DFT results

r2SCAN gives a full-Heusler Fe2TiSi(110) slab (NM calculation) a work function of 4.42 eV.